DFT results

According to r2SCAN+U, Bi2CuTiO6 in No. 14 has a per-atom electron population of the occupied Bi(6s) states of 1.8, a Bi 6s-band center vs. VBM (occupied states) of -8.44 eV, a per-atom electron population of the occupied Bi(6p) states of 1.2, a Bi 6p-band center vs. VBM (occupied states) of -4.23 eV, a per-atom electron population of the occupied Cu(3d) states of 9.2 and a Cu 3d-band center vs. VBM (occupied states) of -3.79 eV.

At the r²SCAN level, SrRhPdGe2 in No. 129 shows a per-atom electron population of the occupied Rh(4d) states of 8.4, an occupied Rh 4d band centre relative to E_F of -2.79 eV, a per-atom electron population of the occupied Pd(4d) states of 9.3, an occupied Pd 4d band centre relative to E_F of -3.54 eV, a per-atom electron population of the occupied Ge(4s) states of 1.5 and an occupied Ge 4s band centre relative to E_F of -8.77 eV.

At the r²SCAN level, strontium pyrotantalate in No. 36 shows a per-atom electron population of the occupied Ta(5d) states of 2.4, a Ta 5d-band center vs. VBM (occupied states) of -3.56 eV, a per-atom electron population of the occupied O(2p) states of 5.0 and an O 2p-band center vs. VBM (occupied states) of -2.14 eV.

According to r2SCAN+U, Sr3CuSb2O9 in C2/m has a per-atom electron population of the occupied O(2p) states of 5.2 and an O 2p-band center vs. VBM (occupied states) of -2.58 eV.